Calculated properties

180° polarization domain wall on the (010) plane of orthorhombic Hf0.875Zr0.125O2 (space group No. 29, Pca2_1), Pbca-type wall with reversal of the tetragonal pattern, polar layer facing polar layer, one random supercell of 168 sites | r2SCAN+rVV10 (remark: not checked against measurements) | mean wall-motion energy barrier, wall kept planar, one step, with O staying in its cation tetrahedron 637 mJ/m²
Sb_2/NiSi(010), bare surface, Pnma with b < a and b < c, putative global minimum, including any reaction with the surface | RPBE (remark: the same calculation in r2SCAN+rVV10 missed its lab check; may include a change of the surface itself; it reacts with the surface, and a lower structure may well be missing; the thin slab distorts; the surface is metastable, as it has a lower form) | cluster binding energy per atom vs. separated adatoms on the surface (positive = bound) 0.01 eV
oxygen-deficient ZrO2 in the antipolar Pbca phase, with 3.12% of oxygen sites empty and no charge compensation, pseudomorphic to the polar phase's (111) plane biaxially strained by -2%, adopting its own minimum-energy orientation, Zr32O62 cell | DFT-LDA (remark: not checked against measurements) | shortest edge length of the pseudo-cubic unit cell 4.960 Å | second-longest pseudocubic lattice parameter 4.969 Å | long-axis lattice parameter of the pseudocubic cell 5.171 Å
pseudomorphic Al0.25Ga0.75N layer on a GaN(0001) substrate, Ga atom (bonded to 3 N at 1.96 to 2.00 Å; 1.9 Å from the defect's centre; 0.9 Å into the Al0.25Ga0.75N from the interface at the N face (000-1) of GaN) at an N vacancy (charge 0; spin moment 1 μB; 1.6 Å into the Al0.25Ga0.75N from the interface at the N face (000-1) of GaN) in a stack | PBEsol ΔSCF on HSE06 geometries (remark: atoms' shifts narrowly missed their lab check; one small model of the interface; the alloy is an ordered stand-in) | initial-state contribution to the Ga 2p core-level shift relative to the same atom without the defect 0.29 eV | core-hole screening contribution to the Ga 2p shift with respect to the same atom in the absence of the defect -0.59 eV
the reaction AlH(CH3)2* → Al(CH3)2* + H* on Al/Sc-terminated Al3Sc(111) precovered with 3.0 (Cp) per nm², 2.03 nm² cell | r2SCAN+rVV10//rev-vdW-DF2 (remark: the same calculation in rev-vdW-DF2 missed its lab check on clean surfaces' barriers; the surface itself rearranges; may include a further rebuilding of the surface) | intrinsic activation energy of the surface step, from the adsorbed reactant 0.03 eV | Ea,rev (from separately adsorbed products) 0.35 eV | transition-state energy referenced to the vapour-phase reactant -1.35 eV
2H-MoS2, interstitial Ta atom (Ta(i)) | HSE (remark: a lower state may be missing; spin-orbit coupling matters here, and is left out; less sure for a partly filled d or f shell; this method missed its lab check) | (2+/+) defect level below the bottom of the conduction band 0.32 eV | (+/-) defect level below the bottom of the conduction band 0.19 eV
non-crystalline In–Ga–Zn oxide with [In]:[Ga]:[Zn] = 2:1:3, In atom (bonded to 5 O; 3.95 Å from the defect) at an O vacancy (charge +2; the missing O was bonded to 3 In and 1 Zn; nearest metals In at 2.3 Å, In at 2.3 Å, In at 2.4 Å, Zn at 2.8 Å and Zn at 3.3 Å) | HSE06 on r2SCAN geometries (remark: such values missed their lab check, which had only other elements; a learned potential made the glass) | C_Q(¹¹⁵In) 173 MHz
adsorbed Co(CH2CHCH2)(CO)3 on CoSi(100) (mixed Co/Si termination, Cl precoverage 6.4 nm⁻²), surface cell area 1.56 nm² | rev-vdW-DF2 (remark: the surface itself rearranges; the layer rearranges into a higher form than its reference, and a lower one may exist) | shortest Co–Si bond length between adsorbate and surface 2.15 Å | shortest Co_ads–Co_surf distance 2.57 Å | shortest C–Co bond length between adsorbate and surface 1.82 Å | shortest O–Si bond length between adsorbate and surface 1.80 Å | longest intra-adsorbate Co-C bond length 2.21 Å | maximum C-C bond length within the adsorbate 1.45 Å
rock-salt PbSe (Fm-3m), B replacing Pb (BPb) | DD-RSH-CAM | shortest B–Se bond length, q = +1 1.96 Å | B off-site displacement, q = +1 1.41 Å
H absorbed interstitially just under the (111) surface of Pd, 15.1 H/nm² adlayer (9 per cell), weakest-bound atom placed in its most stable position 2.15 to 4.3 Å beneath the surface, all others adsorbed | rev-vdW-DF2 | height of the hydrogen atom over the uppermost atoms of the pristine surface -3.35 Å | distance from the hydrogen atom to its nearest palladium neighbor 1.97 Å | shortest distance from this hydrogen atom to another hydrogen atom of the layer 4.59 Å | q_Bader(H) -0.01 e
amorphous Hf2Si2O5N2 with one added Al atom, charge state +3, ground-state site in each structural model, averaged over models | r²SCAN (remark: a learned potential made the glass) | q_Bader(Al) 2.56 e | total spin moment of the cell 0.0 μB
bare Cu(111), band of the Mo-O stretch of O bonded to Mo (one mode per cell) at the reacting site after the step MoO2Cl2 → MoOCl2* + O*, 0.9 nm² cell | r2SCAN+rVV10 (remark: such values missed their lab check in r2SCAN+rVV10; the product may have lower forms) | ν̃_harm 1010 1/cm
WPt2 (Immm), orientation-averaged, single crystal, diffuse surface scattering (p = 0) | r2SCAN with spin–orbit coupling + a Boltzmann size-effect model (remark: not checked against measurements; its bulk resistivity comes from a calculation that missed its lab check) | resistivity at 295 K for a film thickness of 5 nm 44.7 micro-ohm cm | resistivity at 295 K for a film thickness of 10 nm 36.8 micro-ohm cm | resistivity at 295 K for a film thickness of 20 nm 32.8 micro-ohm cm | resistivity at 295 K for a film thickness of 50 nm 30.5 micro-ohm cm
α-Al2O3 (R-3c), As on O's site, net spin 0 μB at charge +3 and 1 μB at charge +2, in a metastable form at charge +2 | HSE (remark: it has rearranged away from the named sites; one charge is never the lowest (negative U); such values missed their lab check) | energy released on relaxing charge state +3 from the equilibrium geometry of charge state +2 to its own 1.91 eV | electron–phonon coupling strength (Huang–Rhys factor) in charge state +3, from the geometry of charge state +2 49 | effective phonon energy ħΩ in charge state +3, along the +3/+2 configuration coordinate 34 meV | energy released on relaxing charge state +2 from the equilibrium geometry of charge state +3 to its own 1.82 eV | electron–phonon coupling strength (Huang–Rhys factor) in charge state +2, from the geometry of charge state +3 52 | effective phonon energy ħΩ in charge state +2, along the +3/+2 configuration coordinate 30 meV
isolated Mn atom on F–Si(111) with one F bonded to every outermost Si atom | r2SCAN+rVV10 (remark: functionals disagree on its spin; an idealized termination) | shortest distance to an F atom at the most stable adsorption site 2.25 Å | height h at the preferred adsorption site, above the top atom of the clean surface 1.11 Å | abs(ms) of the adatom from Hirshfeld partitioning, lowest-energy adsorption site 5.68 μB
hydroxylated monoclinic (-111) HfO2 with surface densities of 2.3 × 10¹⁴ cm⁻² terminal OH, 2.3 × 10¹⁴ cm⁻² bridging OH and 2.3 × 10¹⁴ cm⁻² H2O, O atom (bonded to H and C; donating an H bond to O) of intact adsorbed acetic acid, at a coverage of 0.76/nm² | PBEsol ΔSCF on r2SCAN+rVV10 geometries (remark: not checked against measurements; at best metastable, as a reacted form is lower) | O 1s core-level shift with respect to the O atom bound to H and C in gaseous AcOH -2.11 eV